First-principles data

PBEsol run on orthorhombic Al1 Ga2 Gd3 Ni3 (space group Amm2, #38) finished: volume per atom = 17.5 Å3/atom